DFT results

When Mn6V3Nb2Ta (No. 65) is calculated with AM05 (remark: doubtful: it includes the strain energy of another functional's geometry), the mixing energy relative to NbVMn2 and TaVMn2 in the P4/mmm structure is 0.760 meV atom⁻¹. We ran GGA-PBEsol on ordered Sn0.25Ge1.75C (No. 156) (+0.5% strain applied along the [11-20] axis) (remark: without LO-TO splitting) and found that its highest phonon wavenumber at q = 0 (without LO–TO splitting) is 662 1/cm. We ran r²SCAN on Zn3PdNi2 (No. 123) and found that its D(E) averaged from about 0.2 eV below to about 0.2 eV above E_F is 0.420 states/eV per atom, its polarization-averaged intraband plasma energy is 5.971 eV, its bare in-plane plasma frequency ω_p,ab is 6.539 eV, its free-carrier plasma energy in the c direction is 4.632 eV, its product of resistivity and electron mean free path, averaged over directions is 9.749 10⁻¹⁶ Ω m² and its ρλ figure of merit for basal-plane transport is 7.864 10⁻¹⁶ Ω m². We ran r²SCAN on Cu3Li (No. 221) (remark: without LO-TO splitting) and found that its highest phonon wavenumber at q = 0 (without LO–TO splitting) is 430 1/cm. We ran PET-OMat-S (machine-learned potential) on TaZr2HfN4 (No. 10) and found that its mean atomic volume is 12 A^3/atom. When Ag2SiTe3 (No. 15) is calculated with PET-OMat-S (machine-learned potential), the mean atomic volume is 33 A^3/atom. When ordered In0.2Al0.8Sb (No. 119) is calculated with HSE, the softest optical mode frequency at q = 0 (negative if unstable) is 44.19 1/cm. We ran LAK on RuCrZrMo (No. 99) (remark: doubtful: it includes the strain energy of another functional's geometry) and found that its E_form is 0.1 eV per atom. When Sn2LiI5 (No. 5) (-1% strain applied along the [100] axis) is calculated with mBEEF, the mean atomic volume is 42 A^3/atom. We ran r²SCAN on MnCr2Zr (No. 216) (constrained to the TiCr2Mn lattice) (remark: doubtful; without LO-TO splitting) and found that its highest phonon wavenumber at q = 0 (without LO–TO splitting) is 310 1/cm. When Hf2ZrSSe5 (No. 156) is calculated with r²SCAN+rVV10, the softest optical mode frequency at q = 0 (negative if unstable) is 18.03 1/cm. We ran optB88-vdW on ordered PbSi0.5Ge1.5 (No. 156) and found that its D(E) averaged from about 0.2 eV below to about 0.2 eV above E_F is 0.160 states/eV per atom. When Al5RuTaTi (No. 123) is calculated with SevenNet-l3i5 (machine-learned potential), the mean atomic volume is 15 A^3/atom. When RuSc2PbO6 (No. 146) is calculated with SevenNet-l3i5 (machine-learned potential), the mean atomic volume is 13 A^3/atom. We ran HSE on ordered Mo0.5W0.5S3 (No. 12) (remark: doubtful: the cell and its end members may not have kept one structure) and found that its mixing energy relative to MoS3 and WS3 in the Imma structure is -3.738 meV atom⁻¹. When PdIrTi6 (No. 139) is calculated with GGA-PBEsol, the E_form is -0.4 eV per atom. When Pt5Pb (Cmmm) is calculated with HSE12s (remark: without LO-TO splitting), the highest phonon wavenumber at q = 0 (without LO–TO splitting) is 174 1/cm. When ordered Sr0.5Ca0.5Br (No. 166) (uniaxial ε_[1-100] = +3%, ε_⊥ = 0) is calculated with r²SCAN, the ⟨d_NN⟩ is 3.095 Å, the smallest first-neighbour distance of bromine is 3.052 Å and the distance from bromine to the furthest atom in its first coordination sphere is 3.224 Å. When Zn5Pd (No. 189) is calculated with r²SCAN, the mean atomic volume is 14 A^3/atom. We ran GGA-PBEsol on Y3PdAg2 (P4/mmm) and found that its single-crystal elastic constant C33 is 116.1 GPa, its single-crystal elastic constant C44 is 34.97 GPa, its VRH Poisson's ratio is 0.335, its isotropic aggregate V_P is 4.111 km/s, its polycrystalline transverse sound velocity is 2.047 km/s and its θ_D from the mean sound velocity is 243.2 K. When PtPd2Nb (No. 123) is calculated with MACE-MPA-0 (machine-learned potential), the mean atomic volume is 16 A^3/atom. When Cu2LaAsP (No. 107) (constrained to the LaRu2AsP lattice) is calculated with LDA, the D(E) averaged from about 0.2 eV below to about 0.2 eV above E_F is 0.365 states/eV per atom. When ordered BaGa2Te1.5Se2.5 (No. 6) is calculated with r²SCAN, the calculated band gap is 1.6 eV. When Ca3Cu2Zn2P4 (P-3m1) (-4.5% uniaxial strain along [0001], other dimensions held) is calculated with HSE, the calculated band gap is 0.8 eV.